When rhombohedral YSc$_{2}$In$_{2}$N$_{5}$ (R3m) (+3% biaxial strain in the (0001) plane) is calculated with WC, the directional harmonic mean hole mass ⟨1/m$_{h}$*⟩⁻¹ is 0.600 m₀.

When Li2TaNbSe6 (P4/m) is calculated with SevenNet-l3i5 (machine-learned potential), the frequency of the lowest Γ-point optical mode (negative values denote imaginary frequencies) is -106.0 1/cm.

We ran PET-OMAD-S (machine-learned potential) on orthorhombic MnWCoNi (Fmmm) (-0.75% biaxial strain in the (001) plane) and found that its strain energy is 2.318 meV/atom and its direction-averaged in-plane stress σ$_{ip}$ (positive for tension) is -4.341 GPa.

When tetragonal NaAlTe$_{2}$ (I4/mcm) (+1.5% uniaxial strain along [100]) is calculated with PBE+D4, the theoretical band gap is 1.24 eV.

When monoclinic CdSnO$_{2}$ (P2$_{1}$/m) is calculated with HSE06@PBE, the theoretical band gap is 1.21 eV.

We ran revPBE on monoclinic ordered Ge$_{0.5}$Si$_{2.5}$N$_{4}$ (Pm) (-1.5% biaxial strain in the (001) plane) and found that its m$_{e}$* is 0.76 m₀.

When zinc-blende boron phosphide (F-43m) is calculated with PBEsol, the theoretical density is 3.003 g/cc, the nearest-neighbor distance averaged over all atoms is 1.958 Å, the unit-cell parameter a is 4.521 Å and the mean distance between the boron site and the 4 closest atoms is 1.958 Å. In the lab, BP (F-43m) shows a density of 2.971 g/cm³ and a = 4.538 Å (sphalerite, 298 K, low-temperature form).

When Ru4SiPd (P-6m2) is calculated with r2SCAN (remark: doubtful: it includes the strain energy of another functional's geometry), the ΔE$_{f}$ is 0.17 eV/atom.

We ran MACE-MPA-0 (machine-learned potential) on Ta2MoVC4 (C2/m) and found that its average volume per atom is 10.5 Å3/atom.

When orthorhombic Ta$_{2}$W$_{3}$CN$_{4}$ (Amm2) (+0.5% uniaxial strain along [001]) is calculated with PBEsol, the longest C–neighbour distance in the first coordination sphere is 2.228 Å and the mean transverse strain ε$_{trans}$ is -0.105 %.

When tetragonal ordered MgSe$_{0.8}$Te$_{0.2}$ (I-4m2) is calculated with WC (remark: doubtful: it includes the strain energy of another functional's geometry), the ΔE$_{f}$ is -1.13 eV/atom.

When orthorhombic Ag$_{2}$CuSb (Pmn2$_{1}$) is calculated with PBE+D3, the electronic DOS in a window of about ±0.2 eV centered on the Fermi energy is 0.246 states/eV per atom.

We ran LDA on cubic strontium hafnate (Pm-3m) and found that its average volume per atom is 13.5 Å3/atom.

When monoclinic ordered GaSbP$_{0.5}$As$_{1.5}$ (Cm) is calculated with PET-OMat-S (machine-learned potential) (remark: without LO-TO splitting), the highest phonon wavenumber at q = 0 (without LO–TO splitting) is 316 1/cm.

We ran r2SCAN on Ge6SeTe5 (Cm) (+2% biaxial strain in the (001) plane, other dimensions held) and found that its theoretical lowest direct band-gap energy E$_{dir}$ is 0.885 eV.

When Zr2Rh (I4/mcm) (-1.5% biaxial strain in the (001) plane) is calculated with r2SCAN, the frequency of the lowest Γ-point optical mode (negative values denote imaginary frequencies) is 96.03 1/cm.

We ran PBE on cubic MgGa$_{2}$N$_{2}$F$_{2}$ (F-43m) and found that its theoretical band gap is 0.18 eV.

We ran PBEsol on tetragonal cesium tetrafluoroaluminate (CsAlF$_{4}$) (I-4m2) and found that its ΔE$_{f}$ is -3.28 eV/atom.

We ran MACE-MPA-0 (machine-learned potential) on orthorhombic Ta$_{3}$WVC$_{5}$ (Imm2) and found that its average volume per atom is 10.7 Å3/atom.

When hexagonal yttrium monotelluride (YTe) (P-6m2) (+2.25% biaxial strain in the (0001) plane, other dimensions held) is calculated with MACE-MPA-0 (machine-learned potential), the strain energy is 12.04 meV/atom and the direction-averaged in-plane stress σ$_{ip}$ (positive for tension) is 2.734 GPa.

We ran PBE on tetragonal CsV$_{2}$P$_{2}$ (I4/mmm) and found that its theoretical density is 4.211 g/cc, its nearest-neighbor distance averaged over all atoms is 2.638 Å, its unit-cell parameter a is 3.939 Å, its length of lattice vector c is 15.08 Å and its mean distance between the vanadium site and the 4 closest atoms is 2.370 Å.

We ran r2SCAN+rVV10 on orthorhombic lithium tantalate (LiTaO$_{3}$) (Pnma) (remark: doubtful: it includes the strain energy of another functional's geometry) and found that its ΔE$_{f}$ is -2.90 eV/atom. Experiment gives LiTaO3 (hexagonal, R3c) a formation enthalpy of -1419.2 kJ/mol (298 K).

We ran PBE on TiSi2O6 (C2) and found that its d$_{min}$(Si–first shell) is 1.632 Å and its longest Si–neighbour distance in the first coordination sphere is 1.636 Å.

When Pb7S4Se3 (R-3m) (+1.5% uniaxial strain along [0001]) is calculated with PBE, the unit-cell parameter a is 4.290 Å, the length of lattice vector c is 75.04 Å, the theoretical density is 7.564 g/cc, the nearest-neighbor distance averaged over all atoms is 3.042 Å, the d$_{min}$(S–first shell) is 3.019 Å and the longest S–neighbour distance in the first coordination sphere is 3.023 Å.

We ran LAK on Ba4PbSn5O15 (P4/mmm) (+6.75% shear strain between [100] and [001]) and found that its m$_{e}$* is 0.24 m₀.

We ran r2SCAN on VRu2NiSi4 (Pm) (on the lattice of HfRu2NiSi4) (remark: doubtful: the average over energy may be far from the value at the Fermi level itself, and can even change the other way) and found that its electronic DOS in a window of about ±0.2 eV centered on the Fermi energy is 0.507 states/eV per atom.

We ran rSCAN on an isolated sheet of cupric fluoride (CuF$_{2}$) (on the lattice of AgF2) and found that its electron affinity is 6.92 eV.

When trigonal Pb$_{2}$SbAuTe$_{5}$ (P3m1) is calculated with LDA, the theoretical band gap is 0.00 eV.

We ran GFN1-xTB (tight binding) on trigonal Sn$_{5}$SiGe$_{6}$ (P3m1) and found that its average volume per atom is 27.5 Å3/atom.

When monoclinic ordered Si$_{1.5}$Ge$_{1.5}$N$_{4}$ (C2) is calculated with HSE06@PBE, the theoretical lowest direct band-gap energy E$_{dir}$ is 4.652 eV.

We ran PET-OMat-S (machine-learned potential) on monoclinic HgZnGaBi$_{2}$ (P2/m) and found that its average volume per atom is 29.4 Å3/atom.

When alpha-aluminum oxide (at 15 GPa) is calculated with PBEsol, the frequency of the lowest Γ-point optical mode (negative values denote imaginary frequencies) is 327.7 1/cm and the average electronic part of the relative permittivity is 3.205. Experimentally, Al2O3 (R-3c) at ambient pressure has an electronic permittivity of 3.1 (single crystal, 300 K).